DFT results

According to r2SCAN meta-GGA, rocksalt SrO in Fm3̄m (uniaxial [110] strain of -0.5%) has an E_strain of 0.240 meV atom⁻¹ and a uniaxial tensile stress (negative in compression) of -0.729 GPa.